Compound, Symmetry, System, Method, Remark, Result
GaAl4PSb4, Cm, "neutral Al vacancy (next to 4 Sb), 30-atom cell", DFT (PBEsol), -, mean outward shift of the defect site's first shell of neighbours -0.384 Å; largest shift of a host atom 0.434 Å
Pb4Cd2Se5Te, P-3m1, "neutral Cd vacancy, 36-atom cell", DFT (r2SCAN), -, mean outward shift of the defect site's first shell of neighbours 0.094 Å; largest shift of a host atom 0.133 Å
monoclinic TiZr2C2, "C2/m, monoclinic", "neutral zirconium vacancy (5-fold site), 30-atom host supercell", DFT (r2SCAN), -, mean outward shift of the defect site's first shell of neighbours 0.133 Å; largest shift of a host atom 0.202 Å
tetragonal Cr2CeCSi2, "P4/mmm, tetragonal", "neutral cerium vacancy, 24-atom host supercell", DFT (PBEsol), -, mean outward shift of the defect site's first shell of neighbours -0.018 Å; largest shift of a host atom 0.071 Å
rhombohedral NbHf4CN4, "R3m, rhombohedral", "neutral hafnium vacancy (site 2 of 4), 30-atom host supercell", DFT (r2SCAN), -, mean outward shift of the defect site's first shell of neighbours 0.087 Å; largest shift of a host atom 0.197 Å
monoclinic Sn3Ge5Se5Te3, "Cm, monoclinic", "neutral selenium vacancy (site 1 of 4), 32-atom host supercell", r²SCAN+rVV10, -, mean outward shift of the defect site's first shell of neighbours -0.143 Å; largest shift of a host atom 0.807 Å
ThPtIn, P-62m, "neutral Th vacancy, 27-atom cell", DFT (r2SCAN), -, mean outward shift of the defect site's first shell of neighbours -0.015 Å; largest shift of a host atom 0.260 Å
monoclinic BaGeAs2O8, "C2/m, monoclinic", "neutral arsenic vacancy, 36-atom host supercell", hybrid DFT (HSE06), -, mean outward shift of the defect site's first shell of neighbours -0.387 Å; largest shift of a host atom 1.777 Å
CrZnSF5, P1, "neutral F vacancy (site 8 of 10), 32-atom cell", hybrid DFT (HSE06), doubtful: a label or description may not fit the structure that was computed, mean outward shift of the defect site's first shell of neighbours 0.021 Å
RbPd2F5, Imma, "neutral F vacancy (site 2 of 2), 32-atom cell", DFT (r2SCAN), -, mean outward shift of the defect site's first shell of neighbours -0.302 Å; largest shift of a host atom 1.100 Å
triclinic Pb2STe, "P-1, triclinic", "neutral tellurium on the lead site (next to 2 S and 4 Te), 32-atom host supercell", DFT (r2SCAN), -, mean outward shift of the defect site's first shell of neighbours 0.041 Å; largest shift of a host atom 0.576 Å
Ba2PdAuAl4, Amm2, "neutral Ba vacancy (19-fold site), 32-atom cell", DFT (r2SCAN), -, mean outward shift of the defect site's first shell of neighbours -0.046 Å; largest shift of a host atom 0.372 Å
tetragonal Pt5Y2Si2, "P4/mmm, tetragonal", "neutral silicon vacancy, 36-atom host supercell", DFT (r2SCAN), -, mean outward shift of the defect site's first shell of neighbours -0.079 Å; largest shift of a host atom 0.110 Å
orthorhombic Sc2Ba2O5, "Ima2, orthorhombic", "neutral scandium vacancy (4-fold site), 36-atom host supercell", DFT (r2SCAN), -, mean outward shift of the defect site's first shell of neighbours 0.561 Å; largest shift of a host atom 1.617 Å
trigonal CrW5N6, "P3m1, trigonal", "neutral tungsten vacancy (site 5 of 5), 48-atom host supercell", DFT (r2SCAN), -, mean outward shift of the defect site's first shell of neighbours 0.037 Å; largest shift of a host atom 0.250 Å
rhombohedral AcCsSSe, "R3m, rhombohedral", "neutral sulfur on the selenium site, 28-atom host supercell", DFT (r2SCAN), -, mean outward shift of the defect site's first shell of neighbours -0.038 Å; largest shift of a host atom 0.073 Å
rhombohedral GeSiC2, "R3m, rhombohedral", "neutral silicon vacancy, 28-atom host supercell", r²SCAN+D3(BJ), doubtful: a label or description may not fit the structure that was computed, mean outward shift of the defect site's first shell of neighbours 0.268 Å
K4Ag2SbBi, Amm2, "neutral Bi-on-Sb antisite, 32-atom cell", DFT (r2SCAN), -, mean outward shift of the defect site's first shell of neighbours 0.032 Å; largest shift of a host atom 0.039 Å
trigonal CaCsSbCl6, "P312, trigonal", "neutral chlorine vacancy, 27-atom host supercell", hybrid DFT (HSE06), -, mean outward shift of the defect site's first shell of neighbours 0.117 Å; largest shift of a host atom 0.748 Å
tetragonal Al4La, "I4/mmm, tetragonal", "neutral aluminum vacancy (4-fold site), 25-atom host supercell", DFT (r2SCAN), -, mean outward shift of the defect site's first shell of neighbours -0.478 Å; largest shift of a host atom 0.480 Å
orthorhombic Ba4SeTe3, "Cmmm, orthorhombic", "neutral tellurium vacancy (site 2 of 2), 32-atom host supercell", DFT (r2SCAN), -, mean outward shift of the defect site's first shell of neighbours 0.034 Å; largest shift of a host atom 0.042 Å
tetragonal Al6PtSr, "P4/mmm, tetragonal", "neutral strontium vacancy, 32-atom host supercell", DFT (r2SCAN), -, mean outward shift of the defect site's first shell of neighbours -0.037 Å; largest shift of a host atom 0.124 Å
orthorhombic Na2CsAs, "Pmmn, orthorhombic", "neutral arsenic vacancy, 32-atom host supercell", DFT (r2SCAN), -, mean outward shift of the defect site's first shell of neighbours 0.061 Å; largest shift of a host atom 0.259 Å
PdNi7GeSi7, Pm, "neutral Si vacancy (site 4 of 7), 32-atom cell", DFT (r2SCAN), -, mean outward shift of the defect site's first shell of neighbours -0.011 Å; largest shift of a host atom 0.117 Å